crystal  system  theory  remark  result
amorphous Ga-Zn oxide (Ga:Zn = 1:5)  metal with a share of the trapped electrons at an O vacancy holding one H (charge -1; with two electrons trapped on metals)  r²SCAN ΔSCF  not checked against measurements; a learned potential made the glass; some sites may ionize in a larger cell; most sites are probably less stable than at charge +1  1σ scatter in ΔEB(Zn 2p) over 9 sites where the atom is Zn 0.36 eV
amorphous InGaZnO_x (In/Ga/Zn molar ratio 1/3/2)  nearest metal to an H on metal at interstitial H (charge -1)  HSE06 ΔSCF on r²SCAN geometries  not checked against measurements; a learned potential made the glass; some sites aren't minima in HSE06; some sites include a lasting rearrangement of the glass; most sites probably have a lower form  1σ scatter in ΔEB(Zn 2p) over 10 sites where the atom is Zn 0.26 eV
amorphous InGaZnO_x (In/Ga/Zn molar ratio 2/1/2)  nearest metal to an H on metal at interstitial H (charge -1)  HSE06 ΔSCF on r²SCAN geometries  not checked against measurements; a learned potential made the glass; some sites include a lasting rearrangement of the glass; most sites probably have a lower form  1σ scatter in ΔEB(Zn 2p) over 9 sites where the atom is Zn 0.40 eV
amorphous InGaZnO4 quenched at 3 K/ps  metal atom (of those within 4 Å) whose 1s level changes most at interstitial H (charge +1)  LAK ΔSCF on r²SCAN geometries  not checked against measurements; a learned potential made the glass; most sites include a lasting rearrangement of the glass  1σ scatter in ΔEB(Zn 2p) over 6 sites where the atom is Zn 0.36 eV
a-InZnO (In:Zn = 1:3)  metal atom (of those within 4 Å) whose 1s level changes most at an O vacancy (charge +2)  LAK ΔSCF on r²SCAN geometries  not checked against measurements; a learned potential made the glass; some sites include a lasting rearrangement of the glass  1σ scatter in ΔEB(Zn 2p) over 15 sites where the atom is Zn 0.21 eV
amorphous InGaZnO_x (In/Ga/Zn molar ratio 5/1/6)  nearest metal to an H on metal at an O vacancy holding one H (charge -1; with two electrons trapped on metals)  LAK ΔSCF on r²SCAN geometries  not checked against measurements; a learned potential made the glass; most sites may ionize in a larger cell; some sites include a lasting rearrangement of the glass; most sites are probably less stable than at charge +1  1σ scatter in ΔEB(Zn 2p) over 4 sites where the atom is Zn 0.16 eV
amorphous InGaZnO_x (In/Ga/Zn molar ratio 2/1/1)  metal atom (of those within 4 Å) whose 1s level changes most at an O vacancy (charge +2)  HSE06 ΔSCF on r²SCAN geometries  not checked against measurements; a learned potential made the glass; some sites aren't minima in HSE06; most sites include a lasting rearrangement of the glass  1σ scatter in ΔEB(Zn 2p) over 9 sites where the atom is Zn 0.17 eV
amorphous InGaZnO_x (In/Ga/Zn molar ratio 4/1/1)  random atom, defect-free  LAK ΔSCF on r²SCAN geometries  not checked against measurements; a learned potential made the glass  Zn 2p binding energy shift scatter (1σ, 8 sites) 0.23 eV; Zn 2p BE shift vs. the defect-free film's Zn mean (average of the 5 sites with 4 O as bonded neighbors) 0.02 eV; Zn 2p BE shift vs. the defect-free film's Zn mean (average of the 3 sites with 5 O as bonded neighbors) -0.11 eV
a-GaZnO (Ga:Zn = 1:1)  nearest metal to an H on metal at an O vacancy holding one H (charge +1)  HSE06 ΔSCF on r²SCAN geometries  not checked against measurements; a learned potential made the glass; some sites include a lasting rearrangement of the glass  1σ scatter in ΔEB(Zn 2p) over 4 sites where the atom is Zn 0.13 eV
amorphous InGaZnO_x (In/Ga/Zn molar ratio 1/1/2)  nearest metal to an H on metal at an O vacancy holding two H (charge +2)  HSE06 ΔSCF on r²SCAN geometries  not checked against measurements; a learned potential made the glass; some sites include a lasting rearrangement of the glass  1σ scatter in ΔEB(Zn 2p) over 4 sites where the atom is Zn 0.27 eV
amorphous In-Ga-Zn oxide (In:Ga:Zn = 1:4:1)  random atom, defect-free  r²SCAN ΔSCF  not checked against measurements; a learned potential made the glass  Zn 2p binding energy shift scatter (1σ, 4 sites) 0.30 eV